DFT results

Within ωB97X-D3(BJ), the prereaction complex for the ligand exchange ZrCl4(g) + SiH(CH3)3(g) → ZrHCl3(g) + SiCl(CH3)3(g) (total electron spin 0) is found to have a distance between the Zr and Cl atoms whose bond is broken in the reaction of 2.34 Å, a Mayer bond order of the Zr–Cl bond broken in the reaction of 1.06, a distance between the Si and H atoms whose bond is broken in the reaction of 1.51 Å, a Mayer bond order of the Si–H bond broken in the reaction of 0.69, a d(Zr–H) for the bond formed by the reaction of 2.14 Å and a Zr–H Mayer BO (bond made in the reaction) of 0.21.